DFT results

When hafnium-site tungsten (W(Hf)) in ferroelectric orthorhombic HfO2 (net spin 0 μB at charge +2 and 1 μB at charge +1) is calculated with DFT (r2SCAN) (remark: such values missed their lab check), the spectral width of the emission at T = 0 K (e⁻ capture, initial q = +2) is 0.49 eV and the emission bandwidth at 0 K for hole capture by a center of charge +1 is 0.50 eV.
When an oxygen-vacancy complex (V(C)–O(C)) in cubic diamond (C) (net spin 1 μB at charge +1 and 2 μB at charge 0) is calculated with DD-r²SCAN (remark: may be a broken-symmetry spin state; such values missed their lab check), the spectral width of the emission at T = 0 K (e⁻ capture, initial q = +1) is 0.22 eV and the emission bandwidth at 0 K for hole capture by a center of charge 0 is 0.25 eV.
When hydrogen at an interstitial site next to silicon-site aluminum (H(i)–Al(Si)) in alpha-quartz SiO2 (net spin 1 μB at charge +1 and 0 μB at charge 0) is calculated with DD-r²SCAN (remark: such values missed their lab check), the spectral width of the emission at T = 0 K (e⁻ capture, initial q = +1) is 0.82 eV.
When indium-site bismuth (Bi(In)) in ZB InP (net spin 0 μB at charge +2 and 1 μB at charge +1) is calculated with HISS (remark: such values missed their lab check), the spectral width of the emission at T = 0 K (e⁻ capture, initial q = +2) is 0.20 eV and the emission bandwidth at 0 K for hole capture by a center of charge +1 is 0.18 eV.